Al3Ta3N8 [R-3m] by optB88-vdW -> mh* (harmonic average over directions) 0.663 m_0
hexagonal CdZnS2 [P63mc], ε_biax = -2% in the (10-10) plane by GGA-PBEsol -> mh* (harmonic average over directions) 0.383 m_0, energy difference ΔE with respect to the unstrained lattice 6.323 meV/atom, average in-plane stress (tensile positive) -2.155 GPa
monoclinic MgHg3Zn4S8 [Pm], +0.75% [100] uniaxial strain by GGA-PBEsol -> mh* (harmonic average over directions) 0.319 m_0, energy difference ΔE with respect to the unstrained lattice 0.221 meV/atom, uniaxial stress σ (positive in tension) 0.475 GPa
pyrite-type platinum diphosphide, biaxially strained by +3% in the (001) plane, cell otherwise fixed by r2SCAN meta-GGA (remark: doubtful) -> mh* (harmonic average over directions) 0.227 m_0